DFT results

formula	symmetry	system	functional	remark	result
beta-silicon nitride	-	chromium-on-silicon substitution, charge +1, spin 1/2, about Cs symmetry, nucleus: N with 2 Si at 1.76 Å and 1 Cr at 1.79 Å, 1.79 Å from the atom with the most spin	PBEsol on HSE06 geometries	-	isotropic hyperfine parameter A_iso of ¹⁴N -2.98 MHz; ¹⁴N anisotropic hyperfine constant b (A∥ = a + 2b) 3.49 MHz; ¹⁴N nuclear quadrupole coupling constant -1.39 MHz; local spin population from Voronoi analysis 0.056 electrons
orthorhombic disilicon dinitride oxide	Cmc2_1, #36	vacancy on the silicon sublattice complexed with an interstitial hydrogen atom, charge -2, spin 1/2, about C1 symmetry, nucleus: N with 2 Si at 1.69 to 1.70 Å, with the most spin	r²SCAN on HSE06 geometries	in a test radical the isotropic part was over 25% off the all-electron value	isotropic hyperfine parameter A_iso of ¹⁴N 60.7 MHz; ¹⁴N anisotropic hyperfine constant b (A∥ = a + 2b) 35.4 MHz
gallium nitride	-	interstitial titanium atom, charge +2, spin 1, about C3v symmetry, nucleus: N with 4 Ga at 1.98 to 2.02 Å and 1 Ti at 2.34 Å, 2.34 Å from the atom with the most spin, mean of 3 alike	DD-PBE0 on HSE06 geometries	-	isotropic hyperfine parameter A_iso of ¹⁴N 3.10 MHz; ¹⁴N anisotropic hyperfine constant b (A∥ = a + 2b) 0.87 MHz; ¹⁴N nuclear quadrupole coupling constant 0.62 MHz; local spin population from Voronoi analysis 0.044 electrons
aluminum nitride	-	vacancy on the aluminum sublattice complexed with an interstitial hydrogen atom, charge -1, spin 1/2, about Cs symmetry, nucleus: N with 3 Al at 1.80 to 1.82 Å, 3.36 Å from the atom with the most spin, mean of 2 alike	DD-PBE0 on HSE06 geometries	-	isotropic hyperfine parameter A_iso of ¹⁴N 4.84 MHz; ¹⁴N anisotropic hyperfine constant b (A∥ = a + 2b) 2.53 MHz; local spin population from Voronoi analysis 0.049 electrons